Simulation summary

| Compound | Space group | Theory | Remark | Energy of mixing from HfZr3O8 and HfTi3O8 in the P-4m2 structure [meV/atom] |
|---|---|---|---|---|
| HfZrTi2O8 | P-4m2, tetragonal | PBEsol0 | doubtful: it includes the strain energy of another functional's geometry | 33.42 |